Calculations on TiBrI₂ in Ama2, orthorhombic (+1% uniaxial strain along [010]) with rVV10 (remark: doubtful: the k-mesh, or the interpolation on it, may be too coarse) yield an electronic DOS in a window of about ±0.2 eV centered on the Fermi energy of 0.960 states/eV per atom, a spin polarisation near the Fermi level of 52.10 % and a maximum local spin moment of 0.149 μ_B.
With PBEsol, we obtain for Zn₄N₂Se in Cmcm, orthorhombic an electronic DOS in a window of about ±0.4 eV centered on the Fermi energy of 0.090 states/eV per atom.